{"formula": "CeNiAl4", "sg": "Cmcm", "case": "(001) surface, ending in half a plane of Al over Al and CeNiAl", "xc": "DFT (r2SCAN)", "magnetic moment within the atomic spheres of the uppermost Ce atoms [μ_B]": 0.94}
{"formula": "triclinic NaEu(C₂O₄)(SO₃)·3H₂O", "sg": "P-1", "case": "(01-1) surface, top layer half a plane of H, then H", "xc": "r2SCAN+rVV10", "magnetic moment within the atomic spheres of the uppermost Eu atoms [μ_B]": 6.04}
{"formula": "trigonal strontium manganese antimonide (SrMn₂Sb₂)", "sg": "P-3m1", "case": "(20-21) surface, top layer half a plane of Sr, then Mn", "xc": "r2SCAN+rVV10", "magnetic moment within the atomic spheres of the uppermost Mn atoms [μ_B]": 4.18}
{"formula": "orthorhombic Mn₃NiIr₄ intermetallic", "sg": "Pmmm", "case": "(112) surface, top layer Mn₃NiIr₄, then Mn₃NiIr₄", "xc": "DFT (r2SCAN)", "magnetic moment within the atomic spheres of the uppermost Mn atoms [μ_B]": 3.84, "magnetic moment within the atomic spheres of the uppermost Ni atoms [μ_B]": 0.63}
{"formula": "SrTiVO5", "sg": "C2/c", "case": "(100) surface, ending in O over O and SrTiVO", "xc": "DFT (r2SCAN)", "magnetic moment within the atomic spheres of the uppermost V atoms [μ_B]": 0.55}
{"formula": "rhombohedral manganese selenophosphate (MnPSe₃)", "sg": "R-3", "case": "(01-12) surface, top layer P, then 2 Se", "xc": "r2SCAN+rVV10", "magnetic moment within the atomic spheres of the uppermost Mn atoms [μ_B]": 3.70}
{"formula": "CsFe3(SeO3)2F6", "sg": "P-3m1", "case": "(10-12) surface, ending in F over O", "xc": "r2SCAN+U", "magnetic moment within the atomic spheres of the uppermost Fe atoms [μ_B]": 3.92}
{"formula": "cubic Mn₂NbAl intermetallic", "sg": "Fm-3m", "case": "(110) surface, top layer Mn₂NbAl, then Mn₂NbAl", "xc": "DFT (r2SCAN)", "magnetic moment within the atomic spheres of the uppermost Mn atoms [μ_B]": 3.66, "magnetic moment within the atomic spheres of the uppermost Nb atoms [μ_B]": 1.14}
{"formula": "orthorhombic UTeS", "sg": "Pnma", "case": "(001) surface, top layer Te, then U", "xc": "DFT (r2SCAN)", "magnetic moment within the atomic spheres of the uppermost U atoms [μ_B]": 1.80}
{"formula": "inverse spinel copper(II) gallate", "sg": "Imma", "case": "(001) surface, top layer half a plane of Ga, then 2 O", "xc": "DFT (r2SCAN)", "magnetic moment within the atomic spheres of the uppermost Cu atoms [μ_B]": 0.66}
{"formula": "B2 RhYb", "case": "(110) surface, top layer RhYb, then RhYb", "xc": "DFT (r2SCAN)", "magnetic moment within the atomic spheres of the uppermost Yb atoms [μ_B]": 0.39}
{"formula": "CuWO3F2", "sg": "P21/m", "case": "(010) surface, ending in half a plane of Cu over OF", "xc": "DFT (r2SCAN)", "magnetic moment within the atomic spheres of the uppermost Cu atoms [μ_B]": 0.67}
{"formula": "AgMn4O8", "sg": "I4/m", "case": "(310) surface, ending in O over 2 O", "xc": "DFT (r2SCAN)", "magnetic moment within the atomic spheres of the uppermost Mn atoms [μ_B]": 2.39}
{"formula": "monoclinic BaMn₃P₄O₁₄", "sg": "P2₁/c", "case": "(010) surface, top layer O (out of MnO₃), then PO, O, MnO₂ (out of MnO₃) and O", "xc": "r2SCAN+U", "magnetic moment within the atomic spheres of the uppermost Mn atoms [μ_B]": 4.11}
{"formula": "post-perovskite calcium iridate", "case": "(100) surface, top layer CaIrO₃, then CaIrO₃", "xc": "DFT (r2SCAN)", "magnetic moment within the atomic spheres of the uppermost Ir atoms [μ_B]": 0.15}
{"formula": "rhombohedral chromic sulphate (Cr₂(SO₄)₃)", "sg": "R-3", "case": "(0001) surface, top layer Cr, then 3 O", "xc": "r2SCAN+U", "magnetic moment within the atomic spheres of the uppermost Cr atoms [μ_B]": 2.33}
{"formula": "Na3VF6", "sg": "P21/c", "case": "(010) surface, ending in F over F", "xc": "r2SCAN+U", "magnetic moment within the atomic spheres of the uppermost V atoms [μ_B]": 1.49}
{"formula": "Cr2Te3", "sg": "P-31c", "case": "(10-10) surface, ending in half a plane of Cr2Te4 over Cr3Te4", "xc": "DFT (r2SCAN)", "magnetic moment within the atomic spheres of the uppermost Cr atoms [μ_B]": 3.30}
{"formula": "rhombohedral Mn₄Co₃ intermetallic", "sg": "R-3", "case": "(3-2-12) surface, top layer Mn₄Co₃, then Mn₄Co₃", "xc": "DFT (r2SCAN)", "magnetic moment within the atomic spheres of the uppermost Co atoms [μ_B]": 1.78}
{"formula": "tetragonal lanthanum iron rhodium germanide (LaFeRhGe₂)", "sg": "I-4m2", "case": "(001) surface, top layer half a plane of La, then Ge", "xc": "DFT (r2SCAN)", "magnetic moment within the atomic spheres of the uppermost Fe atoms [μ_B]": 2.62}
{"formula": "hexagonal cobalt silicide (Co₃Si)", "sg": "P6₃/mmc", "case": "(10-11) surface, top layer 2 Co, then CoSi", "xc": "DFT (r2SCAN)", "magnetic moment within the atomic spheres of the uppermost Co atoms [μ_B]": 1.82}
{"formula": "HfNbCoSi2", "sg": "C2/m", "case": "(100) surface, ending in Hf over Si", "xc": "DFT (r2SCAN)", "magnetic moment within the atomic spheres of the uppermost Co atoms [μ_B]": 1.42}
{"formula": "FeAl2", "sg": "Fddd", "case": "(001) surface, ending in FeAl2 over FeAl2", "xc": "DFT (r2SCAN)", "magnetic moment within the atomic spheres of the uppermost Fe atoms [μ_B]": 2.42}
{"formula": "orthorhombic VRh₂Zn intermetallic", "sg": "Pmmm", "case": "(010) surface, top layer half a plane of Rh, then Zn", "xc": "DFT (r2SCAN)", "magnetic moment within the atomic spheres of the uppermost V atoms [μ_B]": 1.03}